First-principles data

- bare Si(001) slab with the (2×1) reconstruction, band of the Ge-H stretch of GeH bonded to three Si (one mode per cell) at the reacting site after the step AsH3(g) → AsH2* + H* (at the two atoms of one dimer (bare Si and bare Ge)), 2.4 nm² cell: r2SCAN+rVV10 (remark: not checked against measurements; this method's intensities are noisy on Si and Ge, and weak ones by twofold or more; the product may have lower forms) infrared intensity (per cell, field normal to the surface) 20 km/mol
- gas-phase dissociative electron attachment e⁻ + TeH(NMe2) → TeH + NMe2⁻: B2GP-PLYP-D3(BJ)//ωB97X-D3(BJ) (remark: not checked against measurements) thermochemical threshold energy at 0 K 1.21 eV
- H<sub>3</sub>PO<sub>4</sub>-assisted aqueous Si–N bond hydrolysis at Si(NH<sub>2</sub>)<sub>2</sub>-NH in the cyclic silicon nitride cluster model Si(NH<sub>2</sub>)<sub>2</sub>NH(SiH<sub>2</sub>NH)<sub>2</sub>, 3 further explicit waters, etchant at 1 mol/L, associative path: ωB97M-V/C-PCM//B3LYP-D4 (remark: this method missed its lab check) Gibbs energy of the fourth transition state relative to the separated reactants (H transfer, 25 °C) 6.4 kJ/mol, Gibbs energy of the fourth intermediate relative to the separated reactants (adduct, 25 °C) -14.8 kJ/mol, Gibbs energy of the fifth transition state relative to the separated reactants (Si-N breaks, 25 °C) -10.0 kJ/mol, Gibbs energy of the product complex relative to the separated reactants (25 °C) -69.2 kJ/mol
- Hf(OMe)4 adsorbed on amorphous SiO2 with 2.1 OSiMe3 and 2.1 OH per nm², coverage 0.69 per nm², reacted: HfC4H13O4 (with H from the surface, on O): ωB97M-V//r2SCAN+rVV10 (remark: not checked against measurements; one small patch, and a learned potential made the glass; counts from the monomer, though the vapour can be largely dimers; the surface is metastable, as it has a lower form; other products may be lower) reactive adsorption energy from the gas (negative if exothermic) -1.70 eV